Simulation summary

crystal	space group	functional	static dielectric constant ε_0	observed
zircon-type ScAsO4	-	DFT (r2SCAN)	12.7	-
Cu1 S2 Sc1	P3m1, No. 156	DFT (r2SCAN)	18.1	-
hydroxylborite (Mg3(BO3)(OH)3)	-	DFT (r2SCAN)	8.0	-
Hg1 Mg1 S2	P-4m2, No. 115	DFT (r2SCAN)	12.2	-
B2 Ge1 Ni1 O6	R-3, No. 148	r²SCAN+U and HSE06	8.1	-
DySCl	P21/c	DFT (r2SCAN)	10.6	-
Cu2 O2 Tl1	Imma, No. 74	r²SCAN and HSE06	13.4	-
O12 P3 Ta1 Zr1	R3c, No. 161	DFT (r2SCAN)	9.4	-
Co3 La1 O6	C2/m, No. 12	r²SCAN+U	12.2	-
olivine FePO4	Pnma	r²SCAN+U and HSE06	9.9	-
Ca1 F6 Pd1	R-3, No. 148	DFT (r2SCAN)	5.2	-
KCu2TaSe4	Ama2	r²SCAN and r²SCAN+rVV10	10.0	-
S2 Tl1 Tm1	R-3m, No. 166	r²SCAN and r²SCAN+rVV10	22.0	-
F6 Mn1 Ni1	R-3, No. 148	r²SCAN+U and HSE06	5.5	-
Ca6 N2 Se3	R-3c, No. 167	DFT (r2SCAN)	14.7	-
Ba3MgSb2O9	P63/mmc	DFT (r2SCAN)	17.2	static permittivity 21.5 (ceramic, at 5.1 GHz)
NiSiO3	C2/c	r²SCAN+U and HSE06	6.8	-
Be1 Cd2 O3	Cmc2_1, No. 36	DFT (r2SCAN)	11.2	-
Al2 O6 Si1 Sr1	C2/c, No. 15	DFT (r2SCAN)	7.9	-
MgZrO3	R-3	DFT (r2SCAN)	15.2	-
BaLa2S4	I-42d	r²SCAN and r²SCAN+rVV10	19.8	-
K3 Li1 Na2 O6 Te1	Cc, No. 9	DFT (r2SCAN)	9.8	-
BaAg2O4	I41/a	DFT (r2SCAN)	11.3	-
Mg4 Mn1 Se5	Cm, No. 8	r²SCAN+rVV10 and HSE06	6.8	-